Simulation summary

At the r2SCAN+rVV10 with HSE06 band edges level, 1L-PbFI/1L-In2Se3-oct shows an electron barrier from the lower sheet into the upper of 1.151 eV. At the r2SCAN+rVV10 level, Fm-3m BaF2(111) on Im-3m Nb(110) (remark: an idealized interface; this method failed its lab check) shows an inverse interface capacitance with relaxed ions of -1.4 m²/F and an added equivalent oxide thickness with relaxed ions of -0.5 Å. At the r2SCAN+rVV10 with HSE06 band edges level, monolayer WS2 on RuO2(110) (remark: this method failed a lab check: a barrier's change between two contacts, against spectra) shows an electron barrier of 1.494 eV and a hole barrier of 0.572 eV. At the r2SCAN+rVV10 with HSE06 band edges level, Zr3N4(100) covered by NbSb2(10-1) (remark: this method failed a lab check: a barrier's change between two metals on one substrate) shows an electron barrier of 0.12 eV and a hole barrier of 1.84 eV. At the r2SCAN level, Mo-doped Pd at 500 K shows a free energy of segregation to grain boundaries of -0.216 eV, a segregation energy at the deepest site of -0.500 eV and a volume added per dissolved atom of -0.662 Å³. According to r2SCAN+rVV10, Pd3Te2(010) on top of TiNiSn(110) (remark: this method failed a lab check: work of separation) has a work of separation of 2.40 J/m². According to a dielectric-dependent hybrid + SOC, Ca0.5Pb0.5Zr0.75Sn0.25O3/Ba0.5Sr0.5TiO3 on Ca0.5Pb0.5Zr0.75Sn0.25O3(001) (remark: this method failed a lab check: barrier for electrons) has an electron barrier from the first layer into the second of -1.810 eV. At the HSE06 + SOC level, the interface of InAs0.75Sb0.25 with InAs0.625Sb0.375, coherently strained to (001)-oriented InAs (remark: a layer has next to no gap) shows an electron barrier from the first layer into the second of 0.094 eV, a hole barrier from the first layer into the second of -0.134 eV, a theoretical first layer's gap of 0.063 eV and a theoretical second layer's gap of 0.022 eV. At the r2SCAN+rVV10 with HSE06 band edges level, the ZrGeO4(112)/V2O5(001) heterojunction shows a valence offset (film less substrate) of 1.26 eV and a conduction offset (film less substrate) of 4.25 eV. According to r2SCAN with HSE06 band edges, a Ho/AlAs(001) Schottky junction (remark: this method failed a lab check: a barrier's change between two contacts on one III–V crystal; this method failed a lab check: a barrier's change between two nitrides or other such compounds on Si or Ge; 4f levels left out) has an electron barrier of 0.44 eV and a hole barrier of 1.56 eV. At the r2SCAN+rVV10 level, ScAl3(100) on top of InBr(010) shows a shortest distance across of 2.77 Å and an interface dipole of 0.41 eV. According to r2SCAN+rVV10, monoclinic HfZrO4(001) on top of TaC(100) (remark: this method missed its lab check) has a static permittivity of the film's bulk crystal along the normal of 19.9 and an electronic permittivity of the film's bulk crystal along the normal of 4.82.